First-principles data

Calculations on Cd(Ga) in beta-gallium(III) oxide [C2/m] (charge +1, spin 1, on the Ga site with 6 O at a mean 2.00 Å, about Cs symmetry, nucleus: Ga with 6 O at 1.93 to 2.04 Å, 2.01 Å from the atom with the most spin, mean of 2 alike) with PBEsol on HSE06 geometries yield a ⁶⁹Ga quadrupolar coupling constant CQ of 6.98 MHz and a N↑ − N↓ in the atom's Voronoi cell of -0.003 electrons.
With DD-PBE0 on HSE06 geometries, we obtain for Pb(Ga) in hexagonal gallium(III) nitride (charge 0, spin 1/2, about C3v symmetry, nucleus: Ga with 4 N at 1.95 to 1.96 Å, 2.92 Å from the atom with the most spin) a ⁶⁹Ga quadrupolar coupling constant CQ of 5.13 MHz and a N↑ − N↓ in the atom's Voronoi cell of 0.002 electrons.